Task: estimate the r2SCAN+rVV10 result for the reaction Zn-O + HF → Zn-F + H-O of one molecule with one Zn-O bond in vitreous Zn2SiO4 (one reaction site selected for a low transition state, bond length 2.04 Å, 5 O on the attacked Zn, 1 Si and 2 Zn on the leaving O, angles to that bond at O of 104° and 125°) (remark: a learned potential made the glass; the molecule falls apart with no barrier).
Answer: calculated HOMO–LUMO gap of the product cell at Γ 2.72 eV

Q: What does PBE0-D3(BJ) on r2SCAN+rVV10 geometries give for the reaction Si-OH + H2S → Si-SH + H2O of one molecule with one Si-OH bond in amorphous SiO2 with one OH group to six Si (modelled as Si36O75H6) (at one 1.61 Å bond picked as typical, with the attacked Si bonded to 4 O, and the leaving O to 1 H and 1 Si at an angle of 117° to the bond) (remark: the glass is a bond-switching model)?
A: The calculated band gap at Γ of the host cell before the molecule is added is 8.18 eV, the calculated zone-centre energy gap of the cell before the neighbouring molecule reacts is 5.91 eV and the calculated HOMO–LUMO gap of the product cell at Γ is 6.46 eV.

Task: estimate the PBE0-D3(BJ) on r2SCAN+rVV10 geometries result for the reaction C=C + HCl → C(Cl)-CH of one molecule with one C=C bond in hydrogenated amorphous carbon (a-C:H) with 36% H (modelled as C96H54) (at one 1.36 Å bond picked as typical, with the attacked C bonded to 3 C, and the double bond's other C to 3 C at angles of 117° and 117° to the bond) (remark: the glass is a bond-switching model; the molecule is no longer intact at the start).
Answer: calculated zone-centre energy gap of the cell before the neighbouring molecule reacts 2.29 eV

Q: What does PBE0-D3(BJ) on r2SCAN+rVV10 geometries give for the reaction Zr-O + HCl → Zr-Cl + H-O of one molecule with one Zr-O bond in vitreous Zr2Al2O7 (at one typical 2.32 Å bond of the attacked ZrO8 unit, leaving-group O attached to 2 Al and 2 Zr, its other bonds at 95°, 97° and 107° to this one) (remark: a learned potential made the glass; the molecule falls apart with no barrier; the attacked bond doesn't fully break)?
A: The calculated HOMO–LUMO gap of the product cell at Γ is 5.98 eV.

Q: What does r2SCAN+rVV10 give for the reaction Si-O + H2 → Si-H + H-O of one molecule with one Si-O bond in vitreous MgSiO3 (one site chosen for a low-lying TS, bond length 1.65 Å, attacked Si neighbors: 4 O, leaving O neighbors: 1 Si + 2 Mg, angles to the bond: 93°, 113°) (remark: a learned potential made the glass; the highest of 2 saddles)?
A: The calculated Eg (Γ point, TS) is 4.00 eV.

Task: estimate the PBE0-D3(BJ) on r2SCAN+rVV10 geometries result for the reaction B-N + HBr → B-Br + H-N of one molecule with one B-N bond in trigonally bonded (sp²) a-BN (representative scissile bond of 1.48 Å, attacked B center 3-fold coordinated by N, departing N 3-fold by B, angled 105° and 108° from that bond) (remark: the glass is a bond-switching model; the highest of 3 saddles).
Answer: calculated Eg (Γ point, TS) 4.33 eV

Task: estimate the PBE0-D3(BJ) on r2SCAN+rVV10 geometries result for the reaction Si-CH3 + H2S → Si-SH + CH4 of one molecule with one Si-CH3 bond in organosilicate glass (SiCOH) with one methyl group to three Si (modelled as Si30C10O55H30) (at one 1.84 Å bond picked for a low product, with the attacked Si bonded to 3 O and 1 C, and the leaving C to 3 H and 1 Si at angles of 110°, 111° and 112° to the bond) (remark: the glass is a bond-switching model).
Answer: calculated band gap at Γ of the host cell before the molecule is added 8.08 eV, calculated zone-centre energy gap of the cell before the neighbouring molecule reacts 6.43 eV, calculated Eg (Γ point, TS) 6.02 eV and calculated HOMO–LUMO gap of the product cell at Γ 6.90 eV

Task: estimate the PBE0-D3(BJ) on r2SCAN+rVV10 geometries result for the reaction Ti-O + HCl → Ti-Cl + H-O of one molecule with one Ti-O bond in vitreous SrTiO3 (at one 1.78 Å bond picked for a low product, with the attacked Ti bonded to 4 O, and the leaving O to 1 Ti and 3 Sr at angles of 91°, 107° and 148° to the bond) (remark: a learned potential made the glass; the molecule falls apart with no barrier; the attacked bond doesn't fully break).
Answer: calculated HOMO–LUMO gap of the product cell at Γ 5.34 eV

Task: estimate the PBE0-D3(BJ) on r2SCAN+rVV10 geometries result for the reaction Zr-O + H2S → Zr-SH + H-O of one molecule with one Zr-O bond in amorphous ZrO2 (at one 2.01 Å bond picked for a low transition state, with the attacked Zr bonded to 6 O, and the leaving O to 3 Zr at angles of 99° and 151° to the bond) (remark: a learned potential made the glass).
Answer: calculated band gap at Γ of the host cell before the molecule is added 5.81 eV and calculated zone-centre energy gap of the cell before the neighbouring molecule reacts 5.37 eV

Task: estimate the PBE0-D3(BJ) on r2SCAN+rVV10 geometries result for the reaction Zn-O + HCl → Zn-Cl + H-O of one molecule with one Zn-O bond in amorphous InGaZnO4 (at one 1.92 Å bond picked for a low transition state, with the attacked Zn bonded to 4 O, and the leaving O to 2 Ga and 1 Zn at angles of 122° and 123° to the bond) (remark: a learned potential made the glass; the molecule falls apart with no barrier; the attacked bond doesn't fully break).
Answer: calculated HOMO–LUMO gap of the product cell at Γ 3.38 eV

Task: estimate the PBE0-D3(BJ) on r2SCAN+rVV10 geometries result for the reaction Si-O + HCl → Si-Cl + H-O of one molecule with one Si-O bond in SiOCN glass (H atomic fraction 11%, model stoichiometry Si40O40N18C10H14) (site selected as typical, Si–O distance 1.6 Å, first shell of 4 O for the attacked Si and 2 Si for the leaving O, Si–O–Si = 142°) (remark: the glass is a bond-switching model).
Answer: calculated band gap at Γ of the host cell before the molecule is added 6.67 eV and calculated zone-centre energy gap of the cell before the neighbouring molecule reacts 6.68 eV